Calculated properties

At the HSE06 level, MoSiO5 in P4/n shows a calculated band gap of 3.7 eV.
According to r2SCAN, Hf5C2 in Cm, no. 8 has a formation energy of -0.6 eV/atom.
At the r2SCAN level, Fe2CoPt (1 0 4) in P4/mmm, no. 123 shows a work function of 4.8 eV.
At the r2SCAN level, La2Pd3Cu2 in Cmcm, no. 63 shows a calculated band gap of 0.0 eV.
According to HSE06, MgTiO2 in R3m, no. 160 has a Young's modulus in HSE06 of 390 GPa, a shear modulus in HSE06 of 163 GPa and a bulk modulus of 212 GPa.
At the r2SCAN level, Ir6Ge in R-3, no. 148 shows a volume of 14 Å³/atom.
According to r2SCAN, Cr4Si3 in C2/m (remark: the magnetic order is undecided) has a largest atomic moment of 2.74 μB, a magnetisation of 0.04 T, a size of the spin polarisation at Fermi level of 4 % and a lead of parallel spins over the best other order of -44 meV per magnetic atom.
At the r2SCAN+rVV10 level, Pt3P4 in Pca21, no. 29 shows a calculated band gap of 0.0 eV.